Task: estimate the PBEsol result for the (10-10) surface plane of hexagonal Ni3Sn (13.6 Å film).
Answer: WF 4.51 eV

Task: estimate the r2SCAN+D3(BJ)-ATM result for a vanadium-for-Mg substitution in karrooite (magnesium dititanate) (1 in 6).
Answer: ΔE_sub 1.48 eV